First-principles data

iridium silicide IrSi₂ in P4/mmm, no. 123 by r2SCAN+rVV10 → volume 14.9 Å³/atom
FeCo3Ni4 in P4/mmm by r2SCAN meta-GGA → volume 10.8 Å³/atom
HfBe₂ intermetallic in P6₃/mmc, no. 194 by r2SCAN meta-GGA → volume 13.1 Å³/atom
AgNi₂TeO₆ in P1, no. 1 by r2SCAN+U → volume 11.3 Å³/atom
calcium carbide CaC₆ in P6₃/mmc, no. 194 by r2SCAN meta-GGA → volume 10.3 Å³/atom
cesium strontium iodide CsSr₂I₅ in Cmcm, no. 63 by HSE06 hybrid DFT → volume 50.8 Å³/atom
Ge3Si2As in R-3m by r2SCAN+D4 → volume 21.9 Å³/atom
K4TaNb3(BO3)8 in R-3, no spin by r2SCAN meta-GGA → volume 12.5 Å³/atom